First-principles data

We ran PET-OMAD-S (machine-learned potential) on MgCdZnS₃ in P6₃mc, no. 186 and found that its volume is 22.1 Å³/atom.
We ran DFT-PBEsol on La₂Mn₂O₃Te₂ in I4/mmm, no. 139 (remark: without LO-TO splitting) and found that its top zone-centre optical mode is 426 cm^-1.
When Fe2Ni2Tl in R-3m is calculated with TM, the electronic density of states near the Fermi level (within about 0.2 eV) is 0.951 states/eV per atom, the spin polarization around the Fermi energy is -57.95 % and the max. atomic spin moment ms is 2.715 Bohr magnetons.
When Hg₄Cu₄As₃P in I4mm, no. 107 is calculated with DFT-r2SCAN, the formation energy is 0.15 eV/atom.
We ran AM05 on ZrCu₃ in P6₃/mmc, no. 194 and found that its electronic density of states near the Fermi level (within about 0.2 eV) is 0.734 states/eV per atom.
When zirconium monogermanide (ZrGe) in Cmcm, no. 63 is calculated with DFT-PBEsol, the lowest q = 0 optical phonon frequency ν_opt (minus sign if imaginary) is 102.6 cm^-1.
We ran DFT-PBEsol on LiRhSSe in R3m, no. 160 and found that its formation energy is -0.75 eV/atom.
When Ga₄SnSb₂S in I4̄2m, no. 121 (constrained to the Ga₄SnSb₂Se lattice) is calculated with DFT-r2SCAN, the average nearest-neighbor distance ⟨dNN⟩ is 2.574 Å and the average distance from the S site to its 4 nearest neighbors is 2.520 Å.
When AlSnTe₃ in P3̄1m, no. 162 is calculated with DFT (LDA), the lowest q = 0 optical phonon frequency ν_opt (minus sign if imaginary) is 30.48 cm^-1.
When Hf₂Ag in I4/mmm, no. 139 (constrained to the Ti₂Ag lattice) is calculated with DFT-r2SCAN, the ρλ perpendicular to the c-axis is 13.59 10⁻¹⁶ Ω m² and the ρ × λ parallel to the c axis is 9.860 10⁻¹⁶ Ω m².
We ran TM on GaSi2Ge in R3m and found that its electronic density of states near the Fermi level (within about 0.2 eV) is 0.383 states/eV per atom and its average vF is 10.30 10⁵ m/s.
We ran SevenNet-l3i5 (machine-learned potential) on BaAuCuZn in R3m, no. 160 and found that its incompressibility is 48 GPa.
We ran optB86b-vdW on ordered GaAs₀.₄Sb₀.₆ in R3m, no. 160 (remark: doubtful: it includes the strain energy of another functional's geometry) and found that its formation energy is -0.17 eV/atom.
When Cd₂AlNO₂ in Cmc2₁, no. 36 is calculated with r2SCAN+D3(BJ), the lowest q = 0 optical phonon frequency ν_opt (minus sign if imaginary) is 71.53 cm^-1.
When Ru₇Ir in P6̄m2, no. 187 is calculated with DFT-r2SCAN, the electronic density of states near the Fermi level (within about 0.2 eV) is 0.741 states/eV per atom.
When ordered Sr₀.₅Ca₀.₅O in P4/mmm, no. 123 is calculated with DFT-HSE06, the calculated energy gap is 4.92 eV.
When MnOsSi₄ in P4/mmm, no. 123 is calculated with DFT-HSE06, the incompressibility is 206 GPa.
When HfGe in P6₃/mmc, no. 194 (NiAs-type starting geometry) is calculated with DFT-r2SCAN, the volume is 20.8 Å³/atom.
We ran DFT-HSE06 on Ta₂CrRu in P4/mmm, no. 123 and found that its electronic density of states near the Fermi level (within about 0.2 eV) is 0.197 states/eV per atom, its average vF is 5.715 10⁵ m/s, its G_VRH is 128.4 GPa, its Young's modulus (Voigt–Reuss–Hill average) is 331.6 GPa, its c11 is 515.7 GPa and its c12 is 135.5 GPa.
We ran DFT (LDA) on Mg₃Zn₄S₅Se₂ in R3m, no. 160 and found that its calculated min. direct gap is 1.692 eV.
We ran LAK on HfAl₂ in P6/mmm, no. 191 and found that its electronic density of states near the Fermi level (within about 0.4 eV) is 0.447 states/eV per atom.
We ran DFT-PBEsol on Mg₅HgO₆ in P6̄m2, no. 187 and found that its formation energy is -2.24 eV/atom.
We ran DFT-PBEsol on Mo3Nb3Pt2 in R32 (remark: without LO-TO splitting) and found that its top zone-centre optical mode is 280 cm^-1.
We ran DFT-r2SCAN on YNbS4 in I41/a and found that its crystallographic density Dx is 3.740 g cm⁻³, its average nearest-neighbor distance ⟨dNN⟩ is 2.387 Å, its length of lattice vector a is 6.291 Å, its c-axis length is 13.91 Å and its mean radius of the first coordination shell around the sulfur site is 2.298 Å.
When niobium ditelluride (NbTe₂) in R3m, no. 160 is calculated with optB88-vdW, the electronic density of states near the Fermi level (within about 0.2 eV) is 1.034 states/eV per atom and the average vF is 2.396 10⁵ m/s.
We ran DFT-PBEsol on GaAl₅PAs₅ in P3m1, no. 156 ((0001)-plane biaxial strain: +2.4%, cell clamped out of plane) (remark: doubtful) and found that its direction-averaged optical dielectric constant is 10.18 and its n∞ (orientational average) is 3.191.
We ran MACE-MPA-0 (machine-learned potential) on Si3GeSn2 in P3m1 and found that its c44 is 23.90 GPa, its νH is 0.327, its HV (empirical estimate) is 3.993 GPa, its longitudinal wave velocity of the polycrystalline aggregate is 4.906 km/s, its polycrystalline transverse sound velocity is 2.490 km/s and its Debye temperature (elastic) is 282.0 K.
We ran r2SCAN+D3(BJ)-ATM on rubidium hexafluorotantalate (RbTaF₆) in Fm3̄m, no. 225 (+2% [001] uniaxial strain) and found that its volume is 26.4 Å³/atom.
When CdI2-type vanadium diiodide (-1.5% [11̄00] uniaxial strain) is calculated with rVV10, the max. atomic spin moment ms is 2.768 Bohr magnetons, the strain energy per atom is 1.170 meV per atom and the uniaxial stress (+ tensile, − compressive) is -0.772 GPa.
We ran PET-OMAD-S (machine-learned potential) on GaBN₂ in Cm, no. 8 and found that its volume is 8.4 Å³/atom.
When GeTiO4 in Cmmm (on the lattice of GeSiO4) is calculated with PET-OMAD-S+D3(BJ) (machine-learned potential) (remark: without LO-TO splitting), the top zone-centre optical mode is 1001 cm^-1.
We ran rev-vdW-DF2 on HfPtGe in P6₃mc, no. 186 and found that its calculated energy gap is 0.00 eV.